{"compound": "CaPbHf2O6", "space_group": "#44", "method": "MVS", "effective mass of electrons [mₑ]": 0.52}
{"compound": "NiAuTe", "space_group": "#216", "method": "PET-OMat-S (machine-learned potential)", "remark": "without LO-TO splitting", "ω_max(Γ) [cm^-1]": 164}
{"compound": "KNaLiAs", "space_group": "R3m", "system": "on the lattice of KNaLiP", "method": "PBEsol", "density of electronic states g(E) within roughly 0.2 eV on either side of the Fermi level [states/eV per atom]": 0.082}
{"compound": "Hf2W", "space_group": "#139", "method": "MACE-MPA-0 (machine-learned potential)", "frequency of the lowest Γ-point optical mode (negative values denote imaginary frequencies) [cm^-1]": 81.41}
{"compound": "Bi2Sb2S2TeSe3", "space_group": "Cm", "method": "LDA", "remark": "doubtful: it includes the strain energy of another functional's geometry", "E_mix (ref. BiSbSTe2 and BiSbSSe2, both Cm) [meV per atom]": -5.065}
{"compound": "L12 Ni3Co", "space_group": "Pm-3m", "method": "PET-OMat-S (machine-learned potential)", "average volume per atom [Å³ per atom]": 10.8}
{"compound": "Ir5Pt", "space_group": "Cmmm", "system": "+2% biaxial strain in the (001) plane, other dimensions held", "method": "HSE06", "calculated electronic band gap [eV]": 0.00}
{"compound": "In5AlSb3As3", "space_group": "#156", "method": "PBEsol", "average volume per atom [Å³ per atom]": 30.4}